Calculations on a surface Si atom (bonded to 3 N, and to F of the adsorbate; 0.4 Å below the adsorbate-free surface's top heavy atom) beside reacted BF3 (split into BF2 (on N and Si) and F (on Si)) on bare β-Si3N4(0001) (coverage 0.67 per nm²) with r²SCAN+rVV10 (remark: the surface is metastable, as it has a lower form; other products may be lower) yield a shortest Si-N bond distance of 1.60 angstrom, a d$_{max}$(Si–N) of 1.76 angstrom and a Si–F bond length to the adsorbate of 1.84 angstrom.